DFT results

1. SnSi2CGe2 (Imm2), -1% isotropic strain within the (001) plane: MACE-MPA-0 (machine-learned potential) (remark: doubtful: it relaxed to a cell whose proportions differ from the given one's by over 8%) E_strained − E_unstrained 0.970 meV atom⁻¹, average of the two in-plane principal stresses (tension taken as positive) -0.805 GPa
2. Al3Ga2P5 (I-4m2): HSE06 computed energy gap 2.29 eV
3. LuReNiAl (F-43m), +3.6% biaxial strain in the (001) plane: PBE DOS near EF (about ±0.2 eV) 0.838 states/eV per atom
4. molybdenum (Im-3m): r²SCAN DOS near EF (about ±0.2 eV) 0.575 states/eV per atom, avg. Fermi velocity vF 8.243 10⁵ m/s
5. Ag2CuSn (Pmn21): MS2 DOS near EF (about ±0.2 eV) 0.269 states/eV per atom
6. hexagonal MnPtGa (P63/mmc): PBE DOS near EF (about ±0.2 eV) 0.604 states/eV per atom, spin polarization P close to the Fermi level -32.62 %, largest on-site spin moment 3.612 μ_B
7. Ta3C2Si (P63/mmc), -0.5% biaxial strain in the (0001) plane: PET-OMat-S (machine-learned potential) volume per atom 12.9 A^3/atom
8. Cu4SbAs (P4mm), -2% uniaxial strain parallel to [100]: PBEsol c-axis lattice parameter 5.987 Å, mass per unit volume 8.485 g/cm^3, mean nearest-neighbor separation 2.508 Å, smallest first-neighbour distance of arsenic 2.532 Å, distance from As to its farthest first-shell neighbor 2.717 Å, average lateral strain 0.622 %